First-principles data

At the r2SCAN+rVV10 level, HfO2 in the monoclinic P21/c phase (on a (001) polar-phase template at +2% epitaxial strain, each phase in its own minimum-energy orientation) shows a theoretical density of 10.152 g/cc and an effective polar phonon frequency of 346 cm-1.